Computed values

We ran RPBE on HfVO4 (Pc) (spins ferromagnetic) and found that its electronic density of states near the Fermi level (within about 0.4 eV) is 0.320 states/eV per atom, its spin polarization around the Fermi energy is 99.49 % and its largest atomic spin magnetic moment is 1.002 Bohr magnetons.
When thortveitite-type In2Si2O7 (+0.75% (100) biaxial strain) is calculated with HSE06@PBE, the calculated direct gap E_g,dir is 4.360 eV.
We ran LDA on CdHgSeTe (R3m) and found that its volume per atom is 30.7 Å³ per atom.
When AlB6N6P (Fmm2) is calculated with r²SCAN+D3(BJ), the calculated E_g is 0.00 eV.